DFT-r2SCAN run on Zr₃Ti₅Re [P1, no. 1] finished: E_form = -0.07 eV atom⁻¹
DFT-r2SCAN run on (311)-oriented thiospinel MnSc₂S₄ surface finished: surface energy per unit area = 0.79 J/m2
DD-r2SCANH run on Mg3N2 [R-3c] finished: DD-r²SCANH E_g(min. direct) − E_g(fundamental) = 0.00 eV
DFT-r2SCAN run on Ca₂PbTi₂Ta₂O₁₂ [P1, no. 1] finished: shear modulus μ = 81 GPa, Young's modulus E = 204 GPa
the Boltzmann equation for a metal (on r2SCAN's electron-phonon coupling, with PBEsol's spin-orbit correction) run on Sc₅Sb₄Se [I4/m, no. 87], spin-orbit: if heavy finished: resistivity due to electron-phonon scattering at 300 K = 22.50 μΩ·cm, r2SCAN electron-phonon resistivity at 300 K in the lowest-resistivity direction, including any SOC correction = 22.08 μΩ·cm, maximum-to-minimum directional resistivity ratio from r2SCAN with any spin-orbit coupling correction = 1.06, r2SCAN electron mean free path at 300 K, including any spin-orbit correction = 13.6 nm, Drude momentum relaxation time of electrons at 300 K in r2SCAN, with any spin-orbit coupling correction included = 22.1 fs, r2SCAN resistivity of a square wire of width 8 nm at 300 K, including any spin-orbit correction = 43.8 μΩ·cm
DFT-r2SCAN run on Zn₂AlTaN₄ [I4̄, no. 82], temperature: 500, grain: 100 finished: r2SCAN-BTE phonon thermal conductivity at 500 K, maximised over all directions = 24.99 W/(m·K), mean κ_lat at 500 K with no phonon–isotope scattering (r2SCAN phonon BTE) = 24.89 W/(m·K), relative weight of four-phonon processes in the scattering of heat-conducting phonons at 500 K (r2SCAN Boltzmann transport) = 9.0 %, MFP below which phonons contribute 50% of κ_lat at 500 K (r²SCAN, BTE) = 130.2 nm, phononic thermal conductivity κ_ph parallel to the crystallographic a axis at 500 K from the BTE at the r2SCAN level = 24.21 W/(m·K), BTE-calculated b-direction phonon thermal conductivity κ_ph at 500 K in r2SCAN = 24.21 W/(m·K)
DFT-r2SCAN run on Fe₃GaGeTe₃ [P3̄m1, no. 164] finished: bulk modulus B = 31 GPa
DFT-r2SCAN run on PdAs [P6₃/mmc, no. 194] finished: E_form = -0.30 eV atom⁻¹
HSE06, on the structure from r2SCAN, of the electrons alone, at long wavelengths run on GdW₂O₆N [Pa3̄, no. 205] finished: refr. index = 1.691, linear birefringence = 0.000
DFT-r2SCAN run on CoRh2O4 [Fd-3m] finished: volume = 11.0 A^3/atom
DFT-r2SCAN run on Ti₈O₅N₃F₈ [P4/mmm, no. 123] finished: crystallographic density D_x = 4.25 g/cm³, energy above the convex hull of competing phases = 60 meV/atom, crystal binding energy relative to isolated atoms = 6.11 eV atom⁻¹, electronic density of states at the Fermi level N(E_F) = 0.26 per eV per atom
DFT-r2SCAN run on TmHF₂ [P3̄m1, no. 164] finished: bulk modulus B = 72 GPa